- Sc4HfN4 [I4/m, No. 87]: r2SCAN+rVV10 ΔHf -1.96 eV per atom
- Sc2SbTe [P6_3/mmc, No. 194]: r²SCAN ΔHf -1.27 eV per atom
- Tl2MnGeTe4 [I-42m, No. 121]: r²SCAN ΔHf -0.35 eV per atom
- zirconium(IV) molybdate (ZrMo2O8) [P-3m1, No. 164]: r²SCAN ΔHf -2.53 eV per atom
- Ag16Al8B8SeS31 [P1]: B3LYP ΔHf -0.66 eV per atom
- ordered Al2Ge0.9375Si0.0625S [P-4, No. 81]: r2SCANh ΔHf -0.52 eV per atom
- rock-salt ytterbium(II) oxide, spin-restricted: r2SCANh ΔHf -3.15 eV per atom
- TmAuW2O8 [P2/c]: HSE ΔHf -2.14 eV per atom
- La3NiZn3 [Cmcm, No. 63]: r²SCAN ΔHf -0.31 eV per atom
- Ba6Ga2O [P2_1/c, No. 14]: r²SCAN ΔHf -0.82 eV per atom
- NdTh2Pd2Si4 [C2/m, No. 12]: r²SCAN ΔHf -0.97 eV per atom
- ZnInAsSe [Pmn2_1, No. 31]: r2SCAN+rVV10 ΔHf -0.56 eV per atom
- Al2Ti5N3 [R-3m, No. 166], spin-restricted: r²SCAN ΔHf -1.42 eV per atom
- Hf4GaN2 [Cmcm, No. 63]: GGA-PBEsol ΔHf -1.29 eV per atom
- Sr2Al2SiO7 [Cmm2]: HSE ΔHf -3.15 eV per atom; vs experiment: Sr2Al2SiO7 (P-421m): formation enthalpy = -941.83 kcal/mol, or -3.4035 eV/atom (298 K)
- LaAuBi2 [P4/nmm, No. 129]: rev-vdW-DF2 ΔHf -0.68 eV per atom